Simulation summary

Ca₂VO₃ in C2/m, monoclinic, neutral O vacancy defect (Va_O) (next to 3 Ca and 3 V), 48-atom simulation cell by MS-PBEl -> net spin magnetic moment per cell 0.000 μB, highest spin magnetic moment among all atomic sites 2.522 μB
SrZrSe₃ in Pnma, orthorhombic by sX-LDA -> calculated energy gap 0.56 eV
MgZnSi2Sb2As2 in C2 by GGA-PBEsol -> harmonic average of the effective mass of holes over crystal directions 0.145 m0, Voigt–Reuss–Hill shear modulus 28.11 GPa, polycrystalline Young's modulus (Hill) 72.55 GPa, ω_max(Γ) of the simulation cell 360.2 cm⁻¹, excess enthalpy over a mechanical mixture of I212121 MgSiSbAs and I212121 ZnSiSbAs 11.91 meV/atom, isotropic Poisson ratio (VRH) 0.290
BaAu₂SnS₄(010) in I222, orthorhombic, 11.5 Å thick layer by HSE06 hybrid DFT -> ionization potential 6.55 eV
AgCu₃Al₂ in P3m1, trigonal by EAM (force field) -> min. optical phonon freq. at Γ (imag. as negative) 43.12 cm⁻¹
CsUHfTe5 in Pmma by GGA-PBEsol -> calculated energy gap 0.00 eV
Hf₂Mo₂C₃ in P-1, triclinic, neutral C vacancy defect (VC) (next to 3 Hf and 3 Mo), 35-atom simulation cell by GGA-PBEsol -> mean density of states in a window of roughly ±0.4 eV centred on EF 0.417 states/eV per atom
Ti₅Ru₈Al₃ in P2/m, monoclinic, neutral Ti vacancy defect (VTi) (next to 8 Ru), 32-atom cell, μi = μi(pure element) by HSE06 hybrid DFT (remark: doubtful: it includes the strain energy of another functional's geometry) -> defect formation enthalpy ΔHf 6.42 eV